tetragonal YPt2Zn intermetallic [P4/mmm], neutral point defect Pt_{Y}, 32-site supercell, all Δμ = 0 relative to the elemental phases
functional: r²SCAN
formation energy: 2.58 eV

cubic BaBi3 intermetallic [Pm-3m], point defect Sb_{Bi}, 1 out of 24
functional: r2SCAN+SOC
remark: doubtful
density of states within about 0.4 eV of the Fermi level: 0.649 states/eV per atom

tetragonal strontium selenate [I41/a], (001) face, t_film = 9.1 Å
functional: r²SCAN
electron affinity: 3.08 eV

alpha-diarsenic tritelluride, substitutional vanadium on the As site (6-fold site), 1 out of 12
functional: r²SCAN
net spin moment of the cell: 2 μB
largest spin moment on one atom: 2.083 μB

monoclinic Mn2Pd3AgAu5 intermetallic [Cm]
functional: GGA-PBEsol
volume: 15.7 Å³/atom

FeAlF6 [R-3]
functional: r²SCAN
largest spin moment on one atom: 4.214 μB

trigonal C2Hf3Sn2Zr [P3m1], (11-20) face, t_film = 8.3 Å
functional: HSE
remark: doubtful: it includes the strain energy of another functional's geometry
surface energy: 2.15 J/m2

rhombohedral Ta2WB6 (tantalum tungsten boride) [R-3m]
functional: r²SCAN
density: 12.45 g/cm³
mean distance to the nearest neighbour: 1.957 Å
lattice constant a: 5.300 Å
lattice constant c: 10.04 Å
mean distance from Ta to its 12 nearest neighbours: 2.437 Å
mean distance from W to its 12 nearest neighbours: 2.428 Å